{"compound": "Mg2AlB6", "space_group": "Cmmm", "method": "GGA-PBEsol", "lattice parameter along the a axis [angstrom]": 3.042, "length of lattice vector b [angstrom]": 5.266, "cell length c [angstrom]": 10.20, "ρ [g/cm^3]": 2.855, "average nearest-neighbor distance ⟨d_NN⟩ [angstrom]": 1.976, "mean Al–neighbor distance (12 nearest neighbors) [angstrom]": 2.354}
{"compound": "Ga2AlPSb2", "space_group": "P3m1", "system": "As substituting for Sb (next to 1 Al and 3 Ga), 1 in 8", "method": "GGA-PBEsol", "near-Fermi-level density of states (DOS, window half-width ≈ 0.4 eV) [states/eV per atom]": 0.058}
{"compound": "Hf3Zr2N5", "space_group": "C2/m", "system": "Ti substituting for Zr, 1 in 6", "method": "GGA-PBEsol", "near-Fermi-level density of states (DOS, window half-width ≈ 0.4 eV) [states/eV per atom]": 0.318}
{"compound": "Heusler TiFe2Sn", "space_group": "Fm-3m", "system": "neutral Sn vacancy, 32-atom cell", "method": "DFT-LDA", "near-Fermi-level density of states (DOS, window half-width ≈ 0.4 eV) [states/eV per atom]": 1.062, "spin polarisation near the Fermi level [%]": -9.94, "total magnetization of the cell [μ_B]": 12.66, "max. atomic spin moment m_s [μ_B]": 1.623}
{"compound": "MoLiC2", "space_group": "R-3m, no. 166", "method": "GGA-PBEsol", "formation energy from the elements [eV atom⁻¹]": 0.6}
{"compound": "GeSb", "space_group": "Fm-3m", "system": "(001) surface, 14.3 Å film", "method": "PET-OMat-S (machine-learned potential)", "surface formation energy [J/m^2]": 0.3}
{"compound": "ordered MoS0.75Se0.75Te0.5", "space_group": "Pm, no. 6", "system": "neutral vacancy on the molybdenum sublattice (site 1 of 4), 24-atom cell, chemical potentials of the pure elements", "method": "PBE+D3(BJ)", "formation energy [eV]": 5.5}
{"compound": "rocksalt scandium bismuthide", "space_group": "Fm-3m, no. 225", "system": "(001) face, 8.9 Å thick layer", "method": "DFT-LDA", "remark": "doubtful: it includes the strain energy of another functional's geometry", "surface formation energy [J/m^2]": 0.7}